Compound; Space group; Method; Result
tetragonal TlSn₂Br₅; I4/mcm, tetragonal; r2SCAN+rVV10; "volumetric mass density 5.70 g/cm3; energy relative to the most stable decomposition products -17 meV per atom; crystal binding energy relative to isolated atoms 2.97 eV per atom"
(100) cubic Cs₂Ni₂Mo₃O₁₂ surface; P2₁3, cubic; r2SCAN+U; valence band maximum below the vacuum level 6.59 eV
orthorhombic zirconium sesquioxide; Pmc2₁, orthorhombic; PBEsol; "volumetric mass density 6.91 g/cm3; energy relative to the most stable decomposition products 38 meV per atom"
(10-13) trigonal PbGe₅O₁₂ surface; P-31m, trigonal; r2SCAN; E_surf 1.02 J/m^2